DFT results

H:Si(001)-2×1, band of the Si-H stretch of SiH2 bonded to two Si (the lower in wavenumber of 2 such; one mode per cell) at the reacting site before the step H* + H* → H2(g) (with one atom from each of two neighbouring top atoms that aren't dimerised (SiH-H and GeH-H); each site atom also has an outer H), supercell cross-section 2.4 nm² by r²SCAN+rVV10 => average bond length for the stretching mode 1.493 Å, Cartesian interatomic force constant along the bond 15.9 eV/Å²
CaSi2 (calcium disilicide) (R-3m), C_{i} by r²SCAN (remark: a host atom left its site as it relaxed) => point-defect relaxation volume from a 192-site supercell calculation 13.1 Å³, d_min(defect–Si) 1.81 Å, Bader net charge of the carbon atom forming the defect -2.69 e
reaction Al(Me-amd)(CH3)* → Al(CH3)* + Me-amd* on Al-terminated RuAl(100), Me-amd: N,N'-dimethylacetamidinate by harmonic transition-state theory on optB88-vdW//rev-vdW-DF2 (remark: the same calculation in rev-vdW-DF2 missed its lab check on barriers) => log10 of the forward rate coefficient in s⁻¹ at 200 °C 6.2, log10 of the forward rate coefficient in s⁻¹ at 300 °C 7.6, log10 of the forward rate coefficient in s⁻¹ at 400 °C 8.6, log10 k_b (s⁻¹ per site, unit coverages) at 300 °C 11.3
TaBr4···CH3Br product complex formed by gas-phase abstraction from TaBr5 by CH3, multiplicity = 2 by ωB97X-D3(BJ) => interatomic distance R(Ta-Br) for the bond cleaved during the reaction 2.75 Å, Mayer bond order of the Ta–Br bond broken in the reaction 0.42, C–Br distance (bond formed in the reaction) 1.93 Å, Mayer bond order of the C–Br bond formed in the reaction 0.97
[SnF3(OH)]²⁻ anion in water, disphenoidal geometry, multiplicity 1 by ωB97M-V/SMD//B3LYP-D4 with no outer waters => smallest Wiberg bond order among the Sn–F bonds 0.31, Sn–F Wiberg bond index (highest value) 0.42, Sn–OH Wiberg bond index 0.56
amorphous Si2N2O with 1.7 NH2, 3.4 OH and 3.4 NH per nm², reaction O-H* + BCl3 → O-BCl2* + HCl, 1.18 nm² cell by optB88-vdW//r²SCAN+rVV10 (remark: r2SCAN+rVV10 missed its lab check on barriers; a lower path may exist; a proton moves first, over the path's highest saddle; its edge-sharing tetrahedra may be unusually reactive; one patch of a glass that a learned potential made; the slab has a lower form) => transition-state energy (relative to the separated reactants, after a proton's move) -1.35 eV, transition-state energy of a proton's move on adsorption (relative to the separated reactants) -0.91 eV
peroxide O-O bond arising from self-trapping of holes (net charge +2) in amorphous In-Ga-Zn-O with [In]:[Ga]:[Zn] = 2:3:1, residing within a few Å of an O atom with states at the top of the valence band, original first shell: Ga at 1.86 Å, Zn at 1.88 Å, In at 2.06 Å by HSE06 (relaxed in HSE06) (remark: a learned potential made the glass; not checked against measurements, and a related check on crystals missed; one site in one model; includes a lasting rearrangement of the glass) => (2+/0) thermodynamic transition level below the conduction band edge 1.93 eV, (2+/0) thermodynamic transition level above the valence band edge 0.72 eV
gaseous Zn(allyl)2, name: bis(allyl)zinc by ωB97M-V//ωB97X-D3(BJ) => ΔE for cation relaxation from the neutral equilibrium structure -0.46 eV
rutile titania (P42/mnm), Ag_{Ti} by DD-RSH-CAM => highest thermodynamically stable charge state 1 e, minimum stable charge state -3 e
Mo (110), bare, reaction Mo(PhEt)2 → C16H19Mo* + H* (by C-H scission; Mo(PhEt)2 = bis(ethylbenzene)molybdenum) at a full inhibitor layer of acetic acid (bound by AcOH → C2H3O* + O* + ½ H2; 3.9 per nm²), less one molecule per cell,, supercell area 1.54 nm², p_gas = 10 Pa by transition-state theory on rev-vdW-DF2//r²SCAN+rVV10 (remark: not checked against measurements; an unconfirmed saddle; the inhibitors move aside, over an unknown barrier; with estimated vibrations) => log10(k_rev/s⁻¹) at 250 °C 8.3, log10 of the reaction probability per surface collision at 250 °C 0.0
BCl3(ads) on β-Si3N4(0001), surface termination 6.0 NH2/nm² + 6.0 NH/nm², 0.67 intact molecules per nm² by RPA+rSE@PBEsol//r²SCAN+rVV10 (remark: not checked against measurements) => adsorption energy (negative if bound) -1.59 eV
gas-phase electron-impact dissociative ionization e + GeCl2(CO) → GeCl(CO)⁺ + Cl + 2e by ωB97M-V//ωB97X-D3(BJ) (remark: not checked against measurements) => thermochemical threshold E_th(0 K) 11.01 eV
fully strained (unrelaxed in-plane) epitaxial Os layer on Zr(0001), 2 ML thick by r²SCAN+rVV10 (remark: the slab's magnetism may be an artefact) => work function 4.74 eV, minimum interatomic distance between the first monolayer and substrate Zr 2.81 Å, absolute Hirshfeld spin moment per atom of the top layer 1.76 μ_B, first moment of the top layer's d-projected DOS relative to E_F -1.59 eV
gaseous Mn(CO)4 by ωB97M-V//PBE0-D3(BJ) (remark: a ground state's spin is unsure) => energy of the quartet relative to the doublet 8.3 kJ/mol
ferroelectric Pca2_1 Hf0.5Zr0.5O2(001) film sandwiched between Mo(110) electrodes under short-circuit conditions, 8 cation planes thick, ordered alloy, bcc Mo strained to fit the film, abrupt single-domain model, polarization counted from cubic fluorite, polarized from bottom to top, with one O vacancy between cation planes 1 and 2 from the bottom, on a site that is fourfold in the bulk, one per 79 Å², neutral cell, planes counted from the interface that the polarization points away from by r²SCAN+rVV10 (remark: not checked against measurements; the defect is spread over several sites) => defect-induced Δ(E_band − E_F) in cation plane 1 0.03 eV, defect-induced Δ(E_band − E_F) in cation plane 2 -0.23 eV, defect-induced Δ(E_band − E_F) in cation plane 3 -0.24 eV, defect-induced Δ(E_band − E_F) in cation plane 4 -0.17 eV, defect-induced Δ(E_band − E_F) in cation plane 5 -0.12 eV, defect-induced Δ(E_band − E_F) in cation plane 6 -0.08 eV
clean (010) face of orthorhombic NiSi (Pnma, shortest axis b), Si atom (in H7NSi3; bonded to 3 H and N) of reacted trisilylamine (split into H7NSi3 (on Ni and Si), H (on Si) and H (on Ni)), adsorbed at an areal density of 0.89/nm² by RPBE ΔSCF on r²SCAN+rVV10 geometries (remark: its lab check passed, but had no case like this; the thin slab distorts; the surface is metastable, as it has a lower form; other products may be lower) => Si 2p3/2 binding energy (referenced to the Fermi level, calibrated to one measured line) 101.22 eV, Si 2p3/2 binding energy shift relative to the substrate peak 1.55 eV
one C atom on free-standing monolayer h-BN with a divacancy by HSE06-D3(BJ) on r²SCAN+rVV10 geometries (remark: r2SCAN+rVV10 missed the one such barrier measured; only between two bound sites, not for getting free; the top is a crossing of two spin states, not a saddle; partly strain, at r2SCAN+rVV10's lattice constant) => through-sheet diffusion barrier measured from the landing position 0.75 eV
TiAl3 (titanium trialuminide) (I4/mmm), W_{Ti}, rich limits from the elemental reference phases or the onset of spontaneous vacancy formation, neglecting secondary compound phases by RPBE on r²SCAN geometries (remark: not checked against measurements) => dissolution energy of W from bulk W (Ti-rich) 0.73 eV, dissolution energy of W from bulk W (Al-rich) -0.83 eV
amorphous 10:1:1 indium-gallium-zinc oxide, H atom (of a hydroxyl; nearest O at 0.970 and 1.91 Å; its O has In at 2.08 Å (which has 5 O), In at 2.13 Å (6 O)) at interstitial H (charge +1; as a hydroxyl; nearest metals In at 2.5 Å, In at 2.7 Å, Ga at 2.7 Å, In at 2.8 Å and In at 2.9 Å) by HSE06 on r²SCAN geometries (remark: such values missed their lab check, which had only other elements; a learned potential made the glass; includes a lasting rearrangement of the glass) => ²H quadrupole coupling constant C_Q 0.281 MHz, asymmetry parameter of the nuclear quadrupole interaction 0.01
the reaction CH3C(CH2)CHC(CH3)CH2O* + O* → CH3C(CH)CHC(CH3)CH2O* + OH* on Ru(0001) by harmonic transition-state theory on RPBE//rev-vdW-DF2 => lg(k_f/s⁻¹) at 200 °C, site-normalised, unit coverages -0.1, lg(k_f/s⁻¹) at 300 °C, site-normalised, unit coverages 2.3, lg(k_f/s⁻¹) at 400 °C, site-normalised, unit coverages 4.0, log10 k_b (s⁻¹ per site, unit coverages) at 300 °C 2.8
reaction [SiO2(OH)2]²⁻ + C2H2O4 ⇌ [Si(C2O4)(OH)4]²⁻ in aqueous solution, ligand, in any protonation state: oxalate by ωB97M-V/SMD//B3LYP-D4 with 12 explicit outer waters (remark: not checked against measurements, and ωB97M-V/SMD's mean absolute error on binding constants is 1.8 log units) => decadic logarithm of K_eq at 25 °C 9.5, standard reaction Gibbs energy at 25 °C -54.1 kJ mol⁻¹
O vacancy with added NH near the interface of amorphous SiO2 on amorphous InGaZnO4, within non-crystalline InGaZnO4, 1.3 Å from interface no. 1 by HISS (remark: one site in one model; a metastable level in HSE06; the passivant doesn't stay bonded at the defect; includes a wider rearrangement of the stack; the same calculation in HSE06 missed its lab check) => +3/+2 trap level above the valence band edge of amorphous InGaZnO4 1.70 eV, +2/+1 trap level above the valence band edge of amorphous InGaZnO4 1.70 eV
the gas-phase dissociative electron attachment e⁻ + ZrCl(NH2)2 → ZrCl(NH2) + NH2⁻ by r²SCAN-D4//ωB97X-D3(BJ) (remark: not checked against measurements; a ground state's spin is unsure) => thermochemical threshold E_th(0 K) 3.88 eV
amorphous-phase InGaZnO4, O atom (bonded to 2 Ga and 1 Zn; 3.84 Å from the defect) at an O vacancy holding one H (charge -1; as H on metal; the missing O was bonded to 3 In and 1 Ga; nearest metals In at 1.6 Å, In at 1.8 Å, In at 2.2 Å, Zn at 3.5 Å and Ga at 3.6 Å) by r²SCAN (remark: such values missed their lab check; a learned potential made the glass; metals trap two of the electrons, and in HSE06 such forms are almost never as stable as charge +1) => oxygen-17 quadrupolar coupling C_Q 6.02 MHz, asymmetry parameter of the nuclear quadrupole interaction 0.03